Computed values

An In atom (bonded to 6 O; 3.43 Å from the defect) at an O vacancy (charge +2; the missing O was bonded to 3 In; nearest metals In at 2.2 Å, In at 2.3 Å, In at 2.5 Å, In at 3.4 Å and In at 3.4 Å) in amorphous indium gallium oxide with an atomic In:Ga ratio of 2:1 was studied in r2SCAN (remark: not checked against measurements; a learned potential made the glass; without the cell's charged background, about 0.2 eV higher per unit of positive charge; with the core hole its sign may differ), where its In 1s BE shift (initial state only) vs. mean In BE of the defect-free film equals 0.67 eV and its ΔE_B(In 1s, initial state) with respect to the same site in the defect-free cell equals 0.09 eV.

Within r2SCAN, an In atom (bonded to 6 O; 3.07 Å from the defect) at interstitial H (charge -1; as H on metal; nearest metals Ga at 1.6 Å, In at 2.0 Å, In at 3.1 Å, In at 3.3 Å and In at 3.4 Å) in amorphous In-Ga-Zn oxide (In:Ga:Zn = 4:1:1) (remark: not checked against measurements; a learned potential made the glass; usually not the lowest form at this charge; includes a lasting rearrangement of the glass; without the cell's charged background, about 0.2 eV higher per unit of positive charge; with the core hole its sign may differ) is found to have an In 1s BE shift (initial state only) vs. mean In BE of the defect-free film of -0.10 eV and a ΔE_B(In 1s, initial state) with respect to the same site in the defect-free cell of 0.22 eV.

Within r2SCAN, an In atom (bonded to 5 O; 3.18 Å from the defect) at an O vacancy holding one H (charge -1; as H on metal; the missing O was bonded to 4 In; nearest metals In at 1.7 Å, In at 1.9 Å, In at 2.6 Å, In at 2.6 Å and In at 4.0 Å) in amorphous In-Ga-Zn oxide (In:Ga:Zn = 10:1:1) (remark: not checked against measurements; a learned potential made the glass; it may ionize in a larger cell; metals trap two of the electrons, and in HSE06 such forms are almost never as stable as charge +1; without the cell's charged background, about 0.2 eV higher per unit of positive charge; with the core hole its sign may differ) is found to have an In 1s BE shift (initial state only) vs. mean In BE of the defect-free film of 0.13 eV and a ΔE_B(In 1s, initial state) with respect to the same site in the defect-free cell of -0.12 eV.

An In atom (bonded to 5 O; to 6 O without the defect; 2.37 Å from the defect) at an O vacancy (charge +2; the missing O was bonded to 3 In and 1 Ga; nearest metals In at 2.3 Å, In at 2.4 Å, Ga at 2.4 Å, In at 2.5 Å and Ga at 3.7 Å) in a-InGaZnO (In:Ga:Zn = 3:2:1) was studied in r2SCAN (remark: not checked against measurements; a learned potential made the glass; without the cell's charged background, about 0.2 eV higher per unit of positive charge; with the core hole its sign may differ), where its In 1s BE shift (initial state only) vs. mean In BE of the defect-free film equals 0.36 eV and its ΔE_B(In 1s, initial state) with respect to the same site in the defect-free cell equals 0.57 eV.

Within r2SCAN, an In atom (with a share of the trapped electrons; neighbours O at 2.06, 2.09 and 2.31 Å; nearest metal Zn at 2.56 Å; 3.11 Å from the defect) at interstitial H (charge -1; as a hydroxyl; nearest metals Zn at 2.5 Å, Zn at 2.7 Å, In at 2.8 Å, Zn at 2.8 Å and In at 3.1 Å) in amorphous In-Zn oxide (In:Zn = 1:2) (remark: not checked against measurements; a learned potential made the glass; it may ionize in a larger cell; metals trap two of the electrons, and in HSE06 such forms are almost never as stable as charge +1; includes a lasting rearrangement of the glass; without the cell's charged background, about 0.2 eV higher per unit of positive charge; with the core hole its sign may differ) is found to have an In 1s BE shift (initial state only) vs. mean In BE of the defect-free film of -0.15 eV and a ΔE_B(In 1s, initial state) with respect to the same site in the defect-free cell of -0.30 eV.

Within r2SCAN, an In atom (bonded to 4 O; 3.25 Å from the defect) at an O vacancy with one H 4.0 Å away (charge -1; as H on metal; the missing O was bonded to 4 Zn; the metals nearest to the vacant site are In at 1.9 Å, Zn at 2.0 Å, Zn at 2.0 Å, Zn at 2.0 Å and In at 3.2 Å) in amorphous indium zinc oxide with an atomic In:Zn ratio of 1:5 (remark: not checked against measurements; a learned potential made the glass; it may ionize in a larger cell; metals trap two of the electrons, and in HSE06 such forms are almost never as stable as charge +1; without the cell's charged background, about 0.2 eV higher per unit of positive charge; with the core hole its sign may differ) is found to have an In 1s BE shift (initial state only) vs. mean In BE of the defect-free film of 0.42 eV and a ΔE_B(In 1s, initial state) with respect to the same site in the defect-free cell of 0.09 eV.

An In atom (bonded to 6 O; 3.96 Å from the defect) at an O vacancy (charge 0; the missing O was bonded to 3 Ga; nearest metals Ga at 1.9 Å, Ga at 2.2 Å, Ga at 2.4 Å, Ga at 2.6 Å and Ga at 3.9 Å) in amorphous indium gallium oxide with an atomic In:Ga ratio of 1:5 was studied in r2SCAN (remark: not checked against measurements; a learned potential made the glass; with the core hole its sign may differ), where its In 1s BE shift (initial state only) vs. mean In BE of the defect-free film equals -0.45 eV and its ΔE_B(In 1s, initial state) with respect to the same site in the defect-free cell equals 0.21 eV.

An In atom (bonded to 6 O; 2.62 Å from the defect) at an O vacancy with one H 2.1 Å away (charge -1; as H on metal; the missing O was bonded to 3 In; the metals nearest to the vacant site are In at 1.6 Å, In at 1.8 Å, In at 2.1 Å, In at 3.6 Å and In at 3.8 Å) in a-In2O3 was studied in r2SCAN (remark: not checked against measurements; a learned potential made the glass; it may ionize in a larger cell; metals trap two of the electrons, and in HSE06 such forms are almost never as stable as charge +1; without the cell's charged background, about 0.2 eV higher per unit of positive charge; with the core hole its sign may differ), where its In 1s BE shift (initial state only) vs. mean In BE of the defect-free film equals 0.15 eV and its ΔE_B(In 1s, initial state) with respect to the same site in the defect-free cell equals 0.19 eV.

An In atom (bonded to 5 O; to 6 O without the defect; 2.34 Å from the defect) at an O vacancy (charge 0; the missing O was bonded to 2 In and 1 Ga; nearest metals Ga at 1.5 Å, In at 1.8 Å, In at 2.3 Å, Ga at 3.4 Å and Ga at 3.4 Å) in amorphous indium gallium oxide with an atomic In:Ga ratio of 1:2 was studied in r2SCAN (remark: not checked against measurements; a learned potential made the glass; with the core hole its sign may differ), where its In 1s BE shift (initial state only) vs. mean In BE of the defect-free film equals 0.43 eV and its ΔE_B(In 1s, initial state) with respect to the same site in the defect-free cell equals 0.62 eV.

An In atom (bonded to 6 O; 3.03 Å from the defect) at interstitial H (charge -1; as H on metal; nearest metals Ga at 1.7 Å, In at 2.2 Å, Ga at 2.8 Å, Zn at 2.9 Å and In at 3.0 Å) in amorphous In-Ga-Zn oxide (In:Ga:Zn = 2:3:1) was studied in r2SCAN (remark: not checked against measurements; a learned potential made the glass; usually not the lowest form at this charge; includes a lasting rearrangement of the glass; without the cell's charged background, about 0.2 eV higher per unit of positive charge; with the core hole its sign may differ), where its In 1s BE shift (initial state only) vs. mean In BE of the defect-free film equals 0.21 eV and its ΔE_B(In 1s, initial state) with respect to the same site in the defect-free cell equals 0.45 eV.

Within r2SCAN, an In atom (bonded to 6 O; 3.11 Å from the defect) at an O vacancy holding two H (charge +2; as one H on metal and a hydroxyl; the missing O was bonded to 3 In and 1 Zn; nearest metals In at 2.1 Å, In at 2.2 Å, Zn at 2.7 Å, In at 2.7 Å and Zn at 2.9 Å) in a-InGaZnO (In:Ga:Zn = 3:1:1) (remark: not checked against measurements; a learned potential made the glass; without the cell's charged background, about 0.2 eV higher per unit of positive charge; with the core hole its sign may differ) is found to have an In 1s BE shift (initial state only) vs. mean In BE of the defect-free film of -0.06 eV and a ΔE_B(In 1s, initial state) with respect to the same site in the defect-free cell of 0.16 eV.

An In atom (with a share of the trapped electrons; neighbours O at 2.12, 2.14, 2.21 and 2.33 Å; nearest metal In at 2.91 Å; 1.77 Å from the defect) at an O vacancy (charge 0; the missing O was bonded to 2 In and 1 Ga; nearest metals In at 1.3 Å, In at 1.8 Å, Ga at 2.9 Å, Zn at 3.3 Å and Zn at 3.5 Å) in a-InGaZnO (In:Ga:Zn = 1:3:2) was studied in r2SCAN (remark: not checked against measurements; a learned potential made the glass; with the core hole its sign may differ), where its In 1s BE shift (initial state only) vs. mean In BE of the defect-free film equals 0.28 eV and its ΔE_B(In 1s, initial state) with respect to the same site in the defect-free cell equals 0.47 eV.